compound, symmetry, case, method, result, measured
rhombohedral rhodium oxyhydroxide, "R3m, No. 160", -, r²SCAN+rVV10, formation energy from the elements -1.01 eV/atom, -
tetragonal sodium oxalate, "I4₁/amd, No. 141", -, r2SCAN meta-GGA, formation energy from the elements -1.59 eV/atom, Na2C2O4 (P21/c): formation enthalpy -1318 kJ/mol (298 K)
Ca2BCF3, Cmce, -, HSE06 hybrid DFT, computed band gap 1.82 eV, -
rhombohedral CaSnB₂O₆, "R3̄, No. 148", -, r²SCAN+rVV10, formation energy from the elements -2.68 eV/atom, -
ZrCuSiAs-type MnLaAsO, "P4/nmm, No. 129", -, "r²SCAN, averaged at 300 K", mean hole effective mass mh* 0.72 m₀, -
orthorhombic zinc titanium nitride, "Pmc2₁, No. 26", temperature: 300, Boltzmann equation in r²SCAN, r2SCAN direction-averaged lattice thermal conductivity κL at 300 K 29.9 W/(m K), -
r-Al₂Ti, -, -, "phonons alone in r²SCAN, at 300 K", electron MFP at 300 K from r²SCAN 13.1 nm, -
CsSeO2F, Cm, -, r2SCAN meta-GGA, computed band gap 3.26 eV, -
tetragonal PbHg, "P4/mmm, No. 123", -, r2SCAN meta-GGA, net magnetization 0.00 μB/atom, -
Zr2Se3S, Pm, -, HSE06+D3, computed band gap 0.71 eV, -
rhombohedral PaLiN₂, "R3̄m, No. 166", -, r2SCAN meta-GGA, ε∞ 8.18; minimum optical phonon frequency at q = 0 95 cm^-1; max. Gamma-point phonon frequency (incl. LO/TO splitting) 658 cm^-1, -
KLuS2, R-3m, -, HSE06 hybrid DFT, "computed smallest direct band-gap energy Eg,dir 4.27 eV; theoretical density 4.63 g cm⁻³; E_compound − E_competing phases -175 meV per atom", -
BiTeCl, P63mc, -, r²SCAN+rVV10, theoretical density 6.23 g cm⁻³; E_compound − E_competing phases -27 meV per atom; atomization energy per atom 2.84 eV/atom, -
tetragonal Pt₃EuB, "P4mm, No. 99", -, r2SCAN meta-GGA, theoretical density 15.30 g cm⁻³; E_compound − E_competing phases -3 meV per atom; atomization energy per atom 5.91 eV/atom; total density of states (TDOS) at EF 0.81 per eV per atom, -
cubic ReNb₃, "Fm3̄m, No. 225", -, r2SCAN meta-GGA, theoretical density 11.41 g cm⁻³; E_compound − E_competing phases 5 meV per atom; atomization energy per atom 6.94 eV/atom; total density of states (TDOS) at EF 0.65 per eV per atom, -
SrVSbO6, P312, -, TASK, computed smallest vertical gap minus fundamental gap at the TASK level 0.12 eV, -